DFT results

Crystal	Symmetry	Case	Functional	Remark	Result	expt.
NpP	Pm-3m	-	r²SCAN	-	electronic density of states near the Fermi level (within about 0.4 eV) 1.026 states/eV per atom; spin polarization near the Fermi level 87.31 %; maximum atom-resolved spin moment 3.656 Bohr magnetons	NpP (NaCl type, Fm-3m): ordered moment = 1.8 μB (for Np, smaller of two moments in 3+3- structure)
Rh5Ni2	I4/mmm	neutral Rh vacancy (site 2 of 3), 35-atom cell	r²SCAN	-	electronic density of states near the Fermi level (within about 0.4 eV) 1.312 states/eV per atom; spin polarization near the Fermi level -16.35 %; total magnetic moment per cell 12.99 Bohr magnetons; maximum atom-resolved spin moment 0.928 Bohr magnetons	-
rhombohedral Cr3N2 (chromium nitride)	R-3c, no. 167	-	MS1	-	electronic density of states near the Fermi level (within about 0.4 eV) 0.927 states/eV per atom	-
HfNiCuIn	F-43m	-	HSE12	-	electronic density of states near the Fermi level (within about 0.4 eV) 0.234 states/eV per atom	-
rhombohedral Nb2Ta3Al intermetallic	R-3m, no. 166	-	WC	-	electronic density of states near the Fermi level (within about 0.4 eV) 0.947 states/eV per atom	-
rhombohedral Rh2NiAl4 intermetallic	R-3m, no. 166	neutral Ni-site vacancy, 28-atom supercell	r2SCAN+rVV10	-	electronic density of states near the Fermi level (within about 0.4 eV) 0.301 states/eV per atom	-
tetragonal Ba2CaRuO6 (barium calcium ruthenium oxide)	I4/m, no. 87	substitutional S on the O site (site 1 of 2), S doping level: 16.7%	GGA-PBEsol	not the ground state	electronic density of states near the Fermi level (within about 0.4 eV) 0.455 states/eV per atom; spin polarization near the Fermi level 52.25 %; total magnetic moment per cell 1.997 Bohr magnetons; maximum atom-resolved spin moment 0.979 Bohr magnetons	-
Hf3Cu2Zn3	P-62m	Ag substituting for Cu, 1 in 6	OFR2	-	electronic density of states near the Fermi level (within about 0.4 eV) 0.735 states/eV per atom	-
rhombohedral HfTa2MoC3 (hafnium tantalum molybdenum carbide)	R3m, no. 160	substitutional Ti on the Ta site (site 1 of 2), on 1 of 8 sublattice sites	r²SCAN	-	electronic density of states near the Fermi level (within about 0.4 eV) 0.292 states/eV per atom	-
tetragonal Ba2Au4ZnGe3 (barium gold zinc germanide)	P-4m2, no. 115	-	GGA-PBEsol	-	electronic density of states near the Fermi level (within about 0.4 eV) 0.440 states/eV per atom	-
orthorhombic Pd5Ag3 intermetallic	Cmmm, no. 65	-	r2SCAN+rVV10	-	electronic density of states near the Fermi level (within about 0.4 eV) 0.777 states/eV per atom	-
monoclinic SnGe7 (tin germanide)	C2/m, no. 12	-	HSE	-	electronic density of states near the Fermi level (within about 0.4 eV) 0.023 states/eV per atom	-
UAsTe	P4/nmm	Bi substituting for Te, 1 in 8	rMS-RPBEl	-	electronic density of states near the Fermi level (within about 0.4 eV) 1.679 states/eV per atom; spin polarization near the Fermi level 81.82 %; total magnetic moment per cell 18.14 Bohr magnetons; maximum atom-resolved spin moment 2.226 Bohr magnetons	-
trigonal Hf4In2BN	P-3m1, no. 164	substitutional Se on the B site, on 1 of 4 sublattice sites	HSE	-	electronic density of states near the Fermi level (within about 0.4 eV) 0.290 states/eV per atom	-
cubic CuInGa4O8 (copper indium gallium oxide)	F-43m, no. 216	-	OFR2	-	electronic density of states near the Fermi level (within about 0.4 eV) 0.463 states/eV per atom; spin polarization near the Fermi level -14.08 %; maximum atom-resolved spin moment 0.100 Bohr magnetons	-
orthorhombic Pt3Si (platinum silicide)	Pnma, no. 62	substitutional Zn on the Pt site (site 2 of 2), on 1 of 24 sublattice sites	r²SCAN	-	electronic density of states near the Fermi level (within about 0.4 eV) 0.312 states/eV per atom	-